Computed values

Interstitial selenium in K2AgAs3Se6 [#14] (in the growth that favours it most) was studied in r²SCAN+rVV10 with HSE06 band edges (remark: further charges may be stable), where its E_f(q = +2, EF = E_VBM) equals 0.23 eV, its E_f(q = +1, EF = E_VBM) equals 0.57 eV, its E_f(q = 0, EF = E_VBM) equals 1.02 eV, its E_f(q = -1, EF = E_VBM) equals 2.47 eV and its E_f(q = -2, EF = E_VBM) equals 3.92 eV.

A random alloy of Cr0.5Mn0.5As [P63/mmc] was studied in DFT-r2SCAN, where its formation energy equals -0.4 eV/atom.